Computed values

r2SCAN+U run on LiWOF4 (P4/n) (remark: the magnetic order is undecided) finished: net spin moment = 0.00 μB/atom
HSE run on CdAs2 (Pna21) finished: calculated VBM–CBM gap = 1.60 eV [measured: CdAs2 (tetragonal, I4122): band gap 1.0 eV]